Calculated properties

The reaction O-H* + MoCl5 → O-MoCl4* + HCl at a full inhibitor layer of ethanol (bound by EtOH + OH* → C2H5O* + H2O; 3.4 per nm²), less one molecule per cell, on amorphous MoO3, OH coverage 4.1 nm⁻² (native MoOx model) (at a gas pressure of 10 Pa, in a 1.46 nm² simulation cell) was studied in transition-state theory on optB88-vdW//r2SCAN+rVV10 (remark: not checked against measurements; a structure isn't fully relaxed; from a constrained structure, not a true saddle; its electronic state is in doubt; one patch of a glass that a learned potential made; the separated products may be too high; the top may be a constrained point on the way into the layer; with estimated vibrations), where its base-10 logarithm of the per-site net rate in s⁻¹ at 250 °C, assuming no competing reactions equals 4.1, its base-10 logarithm of the per-site net rate in s⁻¹ at 400 °C, assuming no competing reactions equals 4.1 and its base-10 logarithm of the per-site net rate in s⁻¹ at 550 °C, assuming no competing reactions equals 4.0.

The reaction CoCp2 → C10H9Co* + H* (by C-H scission; CoCp2 = bis(cyclopentadienyl)cobalt) at a full inhibitor layer of acetylacetone (enol) (bound by Hacac → C5H7O2* + ½ H2; 2.7 per nm²) on Cu (111), bare (at a gas pressure of 10 Pa, in a 1.48 nm² simulation cell) was studied in transition-state theory on r2SCAN+rVV10 (remark: not checked against measurements; assumes that the H is carried off; the inhibitors move aside, over an unknown barrier; with estimated vibrations), where its base-10 logarithm of the per-site net rate in s⁻¹ at 150 °C, assuming no competing reactions equals -11.3, its base-10 logarithm of the per-site net rate in s⁻¹ at 250 °C, assuming no competing reactions equals -9.4 and its base-10 logarithm of the per-site net rate in s⁻¹ at 350 °C, assuming no competing reactions equals -8.0.

The reaction SiH(NMe2)3 → SiH(NMe2)2* + NMe2* (SiH(NMe2)3 = tris(dimethylamino)silane) at a full inhibitor layer of butanethiol (bound by BuSH → C4H9* + S* + ½ H2; 2.7 per nm²) on W (110), bare (at a gas pressure of 10 Pa, in a 1.48 nm² simulation cell) was studied in transition-state theory on rev-vdW-DF2//r2SCAN+rVV10 (remark: not checked against measurements; an unconfirmed saddle; the inhibitors move aside, over an unknown barrier; the product can fall back, so it assumes a further step that takes 1 s; with estimated vibrations), where its base-10 logarithm of the per-site net rate in s⁻¹ at 150 °C, assuming no competing reactions equals -26.7, its base-10 logarithm of the per-site net rate in s⁻¹ at 250 °C, assuming no competing reactions equals -24.8 and its base-10 logarithm of the per-site net rate in s⁻¹ at 350 °C, assuming no competing reactions equals -23.6.

Within transition-state theory on rev-vdW-DF2//r2SCAN+rVV10, the reaction O-H* + HfCl4 → O-HfCl3* + HCl at a full inhibitor layer of (dimethylamino)trimethylsilane (bound by SiMe3(NMe2) + H* → SiC3H9* + C2H7N; 3.4 per nm²), less one molecule per cell, on amorphous TiO2 with 4.1 OH per 100 Å² of surface (at a gas pressure of 10 Pa, in a 1.46 nm² simulation cell) (remark: not checked against measurements; one patch of a glass that a learned potential made; with estimated vibrations) is found to have a base-10 logarithm of the per-site net rate in s⁻¹ at 150 °C, assuming no competing reactions of 3.6, a base-10 logarithm of the per-site net rate in s⁻¹ at 250 °C, assuming no competing reactions of 3.8 and a base-10 logarithm of the per-site net rate in s⁻¹ at 350 °C, assuming no competing reactions of 3.1.

The reaction O-H* + SiHCl3 → O-SiCl3* + H2 on amorphous SiO2 with 4.1 OH per nm² (1.45 nm² cell, gas at 10 Pa) was studied in transition-state theory on optB88-vdW//r2SCAN+rVV10 (remark: r2SCAN+rVV10 missed its lab check on sticking probabilities; one patch of a glass that a learned potential made; the slab has a lower form; with estimated vibrations), where its base-10 logarithm of the per-site net rate in s⁻¹ at 150 °C, assuming no competing reactions equals -8.8, its base-10 logarithm of the per-site net rate in s⁻¹ at 250 °C, assuming no competing reactions equals -7.5, its base-10 logarithm of the per-site net rate in s⁻¹ at 350 °C, assuming no competing reactions equals -6.5 and its base-10 logarithm of the per-site net rate in s⁻¹ at 450 °C, assuming no competing reactions equals -5.8.

Within transition-state theory on rev-vdW-DF2//r2SCAN+rVV10, the reaction C4H7O* + H2 → butanal + H* at a full inhibitor layer of butanal (bound by butanal → C4H7O* + ½ H2; 5.9 per nm²) on Mo (110), bare (at a gas pressure of 10 Pa, in a 1.54 nm² simulation cell) (remark: r2SCAN+rVV10 missed its lab check on layers' densities and losses; a lower path may exist; the loss may only thin the layer; the reference surface relaxed to a lower form; the saddle may be that of another motion) is found to have a base-10 logarithm of the per-site net rate in s⁻¹ at 150 °C, assuming no competing reactions of -7.8, a base-10 logarithm of the per-site net rate in s⁻¹ at 250 °C, assuming no competing reactions of -5.6, a base-10 logarithm of the per-site net rate in s⁻¹ at 350 °C, assuming no competing reactions of -4.1 and a base-10 logarithm of the per-site net rate in s⁻¹ at 450 °C, assuming no competing reactions of -3.0.

Within transition-state theory on rev-vdW-DF2//r2SCAN+rVV10, the reaction Ru(chd)(CO)3 → C9H7O3Ru* + H* (by C-H scission, on the surface's metal atoms; Ru(chd)(CO)3 = tricarbonyl(1,3-cyclohexadiene)ruthenium) at a full inhibitor layer of acetylacetone (enol) (bound by Hacac → C5H7O2* + ½ H2; 3.4 per nm²), less one molecule per cell, on clean TiN(100) (at a gas pressure of 10 Pa, in a 1.78 nm² simulation cell) (remark: not checked against measurements; from a constrained structure, not a true saddle; its electronic state is in doubt; the final products' energy is unknown; with estimated vibrations) is found to have a base-10 logarithm of the per-site net rate in s⁻¹ at 150 °C, assuming no competing reactions of -23.8, a base-10 logarithm of the per-site net rate in s⁻¹ at 250 °C, assuming no competing reactions of -19.6 and a base-10 logarithm of the per-site net rate in s⁻¹ at 350 °C, assuming no competing reactions of -16.7.

The reaction O-[C3H9Si]* + Ru(EtCp)2 → O-Ru(EtCp)* + [C3H9Si]EtCp (Ru(EtCp)2 = bis(ethylcyclopentadienyl)ruthenium) at a full inhibitor layer of (dimethylamino)trimethylsilane (bound by SiMe3(NMe2) + H* → SiC3H9* + C2H7N; 3.4 per nm²) on amorphous InGaZnO4 with 6.9 OH per 100 Å² of surface (at a gas pressure of 10 Pa, in a 1.16 nm² simulation cell) was studied in transition-state theory on r2SCAN+rVV10 (remark: not checked against measurements; crowded by its periodic images; from a constrained structure, not a true saddle; one patch of a glass that a learned potential made; the final products' energy is unknown; the slab has a lower form; with estimated vibrations), where its base-10 logarithm of the per-site net rate in s⁻¹ at 150 °C, assuming no competing reactions equals -68.1, its base-10 logarithm of the per-site net rate in s⁻¹ at 250 °C, assuming no competing reactions equals -55.4 and its base-10 logarithm of the per-site net rate in s⁻¹ at 350 °C, assuming no competing reactions equals -46.7.

Within transition-state theory on ωB97M-V//r2SCAN+rVV10, the reaction aniline → NHPh* + H* (by N-H scission, opening one of the surface's Si-N bonds) on amorphous Si2N2O (1.7 NH2/nm², 3.4 OH/nm², 3.4 NH/nm²) (at a gas pressure of 10 Pa, in a 1.18 nm² simulation cell) (remark: r2SCAN+rVV10 missed its lab check on sticking probabilities; its edge-sharing tetrahedra may be unusually reactive; one patch of a glass that a learned potential made; the product can fall back, so it assumes a further step that takes 1 s; the slab has a lower form; with estimated vibrations) is found to have a base-10 logarithm of the per-site net rate in s⁻¹ at 150 °C, assuming no competing reactions of -12.7, a base-10 logarithm of the per-site net rate in s⁻¹ at 250 °C, assuming no competing reactions of -10.5, a base-10 logarithm of the per-site net rate in s⁻¹ at 350 °C, assuming no competing reactions of -9.0 and a base-10 logarithm of the per-site net rate in s⁻¹ at 450 °C, assuming no competing reactions of -8.3.

The reaction MoCl5 → MoCl4* + Cl* at a full inhibitor layer of hexafluoroacetylacetone (enol) (bound by Hhfac + OH* → C5HO2F6* + H2O; 2.7 per nm²) on amorphous Al2O3 with 7.2 OH per nm² (1.11 nm² cell, gas at 10 Pa) was studied in transition-state theory on rev-vdW-DF2//r2SCAN+rVV10 (remark: not checked against measurements; a product has no bond to the surface, and might desorb; a surface atom is drawn up, over an unknown barrier; an unconfirmed saddle; one patch of a glass that a learned potential made; other bonds change too; the product can fall back, so it assumes a further step that takes 1 s; the slab has a lower form; with estimated vibrations), where its base-10 logarithm of the per-site net rate in s⁻¹ at 250 °C, assuming no competing reactions equals -20.2, its base-10 logarithm of the per-site net rate in s⁻¹ at 400 °C, assuming no competing reactions equals -16.3 and its base-10 logarithm of the per-site net rate in s⁻¹ at 550 °C, assuming no competing reactions equals -15.1.

Within transition-state theory on r2SCAN+rVV10, the reaction hexyne → C6H10* (in which its C bonds to the surface's O; hexyne = 3-hexyne) on hydroxylated monoclinic ZrO2(-111) with 4.5 bridging OH nm⁻² (at a gas pressure of 10 Pa, in a 1.33 nm² simulation cell) (remark: this method missed its lab check on sticking probabilities; the product can fall back, so it assumes a further step that takes 1 s; with estimated vibrations) is found to have a base-10 logarithm of the per-site net rate in s⁻¹ at 150 °C, assuming no competing reactions of -10.5, a base-10 logarithm of the per-site net rate in s⁻¹ at 250 °C, assuming no competing reactions of -11.4, a base-10 logarithm of the per-site net rate in s⁻¹ at 350 °C, assuming no competing reactions of -12.0 and a base-10 logarithm of the per-site net rate in s⁻¹ at 450 °C, assuming no competing reactions of -12.4.

The reaction Ru(tmm)(CO)3 → Ru(tmm)(CO)2* + CO (Ru(tmm)(CO)3 = tricarbonyl(trimethylenemethane)ruthenium) at a full inhibitor layer of methanesulfonic acid (bound by MeSO3H + NH2* → CH3SO3* + NH3; 3.4 per nm²) on amorphous Si3N4 with 4.3 NH2 and 4.3 NH per 100 Å² of surface (at a gas pressure of 10 Pa, in a 1.16 nm² simulation cell) was studied in transition-state theory on r2SCAN+rVV10 (remark: not checked against measurements; from a constrained structure, not a true saddle; its edge-sharing tetrahedra may be unusually reactive; one patch of a glass that a learned potential made; the final products' energy is unknown; the slab has a lower form; with estimated vibrations), where its base-10 logarithm of the per-site net rate in s⁻¹ at 150 °C, assuming no competing reactions equals -39.5, its base-10 logarithm of the per-site net rate in s⁻¹ at 250 °C, assuming no competing reactions equals -32.0 and its base-10 logarithm of the per-site net rate in s⁻¹ at 350 °C, assuming no competing reactions equals -26.8.

The reaction Ru(tmm)(CO)3 → C7H5O3Ru* + H* (by C-H scission; Ru(tmm)(CO)3 = tricarbonyl(trimethylenemethane)ruthenium) at a full inhibitor layer of acetic acid (bound by AcOH → C2H3O2* + ½ H2; 7.6 per nm²) on Ru (0001), bare (at a gas pressure of 10 Pa, in a 1.57 nm² simulation cell) was studied in transition-state theory on rev-vdW-DF2//r2SCAN+rVV10 (remark: not checked against measurements; from a constrained structure, not a true saddle; the final products' energy is unknown; the inhibitors move aside, over an unknown barrier; with estimated vibrations), where its base-10 logarithm of the per-site net rate in s⁻¹ at 150 °C, assuming no competing reactions equals -64.2, its base-10 logarithm of the per-site net rate in s⁻¹ at 250 °C, assuming no competing reactions equals -52.1 and its base-10 logarithm of the per-site net rate in s⁻¹ at 350 °C, assuming no competing reactions equals -43.9.

Within transition-state theory on HSE06-D3(BJ)//r2SCAN+rVV10, the reaction N-H* + Hf(MeCp)2Me(OMe) → N-Hf(MeCp)2Me* + MeOH (with that N pulled off the surface, so that the unit has no bond to the surface; Hf(MeCp)2Me(OMe) = methoxo(methyl)bis(methylcyclopentadienyl)hafnium) on AlN(0001) with three NH2 and one NH3 per four surface Al atoms (at a gas pressure of 10 Pa, in a 1.00 nm² simulation cell) (remark: r2SCAN+rVV10 missed its lab check on sticking probabilities; a higher saddle may lie on the way; a product has no bond to the surface, and might desorb; the polar slab has an unscreened field; with estimated vibrations) is found to have a base-10 logarithm of the per-site net rate in s⁻¹ at 150 °C, assuming no competing reactions of -21.5, a base-10 logarithm of the per-site net rate in s⁻¹ at 250 °C, assuming no competing reactions of -17.8, a base-10 logarithm of the per-site net rate in s⁻¹ at 350 °C, assuming no competing reactions of -15.2 and a base-10 logarithm of the per-site net rate in s⁻¹ at 450 °C, assuming no competing reactions of -13.3.

Within transition-state theory on rev-vdW-DF2//r2SCAN+rVV10, the reaction Ru(tmm)(CO)3 → Ru(tmm)(CO)2* + CO (Ru(tmm)(CO)3 = tricarbonyl(trimethylenemethane)ruthenium) at a full inhibitor layer of ethanol (bound by EtOH + OH* → C2H5O* + H2O; 5.6 per nm²), less one molecule per cell, on Cu2O(100) surface bearing 5.6 bridging OH groups per nm², representing the native oxide of copper (at a gas pressure of 10 Pa, in a 1.43 nm² simulation cell) (remark: not checked against measurements; with estimated vibrations) is found to have a base-10 logarithm of the per-site net rate in s⁻¹ at 150 °C, assuming no competing reactions of -26.8, a base-10 logarithm of the per-site net rate in s⁻¹ at 250 °C, assuming no competing reactions of -21.9 and a base-10 logarithm of the per-site net rate in s⁻¹ at 350 °C, assuming no competing reactions of -18.6.

Within transition-state theory on HSE06-D3(BJ)//r2SCAN+rVV10, the reaction Ge-H* + SnCl4 → Ge-Cl* + SnHCl3 on Ge(100) (2×1) reconstructed surface with every dimer atom capped by one H (at a gas pressure of 10 Pa, in a 1.28 nm² simulation cell) (remark: r2SCAN+rVV10 missed its lab check on sticking probabilities) is found to have a base-10 logarithm of the per-site net rate in s⁻¹ at 150 °C, assuming no competing reactions of -3.8, a base-10 logarithm of the per-site net rate in s⁻¹ at 250 °C, assuming no competing reactions of -3.0, a base-10 logarithm of the per-site net rate in s⁻¹ at 350 °C, assuming no competing reactions of -2.5 and a base-10 logarithm of the per-site net rate in s⁻¹ at 450 °C, assuming no competing reactions of -2.1.

Within transition-state theory on r2SCAN+rVV10, the reaction OH* + ethanedithiol → C2H5S2* + H2O (ethanedithiol = 1,2-ethanedithiol) on amorphous HfO2 with 6.7 OH per nm² (1.19 nm² cell, gas at 10 Pa) (remark: this method missed its lab check on sticking probabilities; a lower path may exist; one patch of a glass that a learned potential made; the product isn't quite the equation's) is found to have a base-10 logarithm of the per-site net rate in s⁻¹ at 150 °C, assuming no competing reactions of 4.0, a base-10 logarithm of the per-site net rate in s⁻¹ at 250 °C, assuming no competing reactions of 3.9, a base-10 logarithm of the per-site net rate in s⁻¹ at 350 °C, assuming no competing reactions of 3.6 and a base-10 logarithm of the per-site net rate in s⁻¹ at 450 °C, assuming no competing reactions of 3.2.

Within transition-state theory on ωB97M-V//r2SCAN+rVV10, the reaction O-H* + Hf(NMe2)4 → O-Hf(NMe2)3* + HNMe2 (Hf(NMe2)4 = tetrakis(dimethylamido)hafnium) at a full inhibitor layer of butanethiol (bound by BuSH + OH* → C4H9S* + H2O; 3.1 per nm²) on amorphous Ta2O5 with 4.7 OH per 100 Å² of surface (at a gas pressure of 10 Pa, in a 1.27 nm² simulation cell) (remark: not checked against measurements; from a constrained structure, not a true saddle; one patch of a glass that a learned potential made; the slab has a lower form; with estimated vibrations) is found to have a base-10 logarithm of the per-site net rate in s⁻¹ at 150 °C, assuming no competing reactions of 0.1, a base-10 logarithm of the per-site net rate in s⁻¹ at 250 °C, assuming no competing reactions of -1.1 and a base-10 logarithm of the per-site net rate in s⁻¹ at 350 °C, assuming no competing reactions of -2.0.

Within transition-state theory on r2SCAN+rVV10, the reaction [C4H12NSi]H* + MoCl5 → [C4H12NSi]MoCl4* + HCl at a full inhibitor layer of bis(dimethylamino)dimethylsilane (bound by SiMe2(NMe2)2 + 2 H* → SiC4H13N* + C2H7N; 2.0 per nm²) on native oxide of tungsten, modeled as amorphous WO3 with 4.1 OH per nm² (at a gas pressure of 10 Pa, in a 1.46 nm² simulation cell) (remark: not checked against measurements; a product has no bond to the surface, and might desorb; one patch of a glass that a learned potential made; other bonds change too; the reference layer relaxed to a lower form; with estimated vibrations) is found to have a base-10 logarithm of the per-site net rate in s⁻¹ at 250 °C, assuming no competing reactions of 3.7, a base-10 logarithm of the per-site net rate in s⁻¹ at 400 °C, assuming no competing reactions of 2.9 and a base-10 logarithm of the per-site net rate in s⁻¹ at 550 °C, assuming no competing reactions of 2.4.

Within transition-state theory on ωB97M-V//r2SCAN+rVV10, the reaction Si-H* + Si2Cl6 → Si-Cl* + SiH(SiCl3)Cl2 on Si(100) (2×1) reconstructed surface with every dimer atom capped by one H (at a gas pressure of 10 Pa, in a 1.18 nm² simulation cell) (remark: r2SCAN+rVV10 missed its lab check on sticking probabilities) is found to have a base-10 logarithm of the per-site net rate in s⁻¹ at 150 °C, assuming no competing reactions of -14.1, a base-10 logarithm of the per-site net rate in s⁻¹ at 250 °C, assuming no competing reactions of -11.5, a base-10 logarithm of the per-site net rate in s⁻¹ at 350 °C, assuming no competing reactions of -9.8 and a base-10 logarithm of the per-site net rate in s⁻¹ at 450 °C, assuming no competing reactions of -8.5.

The reaction [C4H7O]* + Ru(EtCp)2 → EtCp* + [C4H7O]Ru(EtCp)* (Ru(EtCp)2 = bis(ethylcyclopentadienyl)ruthenium) at a full inhibitor layer of butanal (bound by butanal → C4H7O* + ½ H2; 6.1 per nm²) on bare Co(0001) (1.47 nm² cell, gas at 10 Pa) was studied in transition-state theory on rev-vdW-DF2//r2SCAN+rVV10 (remark: not checked against measurements; a structure isn't fully relaxed; a surface atom is drawn up, over an unknown barrier; from a constrained structure, not a true saddle; the final products' energy is unknown; with estimated vibrations), where its base-10 logarithm of the per-site net rate in s⁻¹ at 150 °C, assuming no competing reactions equals -101.6, its base-10 logarithm of the per-site net rate in s⁻¹ at 250 °C, assuming no competing reactions equals -82.4 and its base-10 logarithm of the per-site net rate in s⁻¹ at 350 °C, assuming no competing reactions equals -69.4.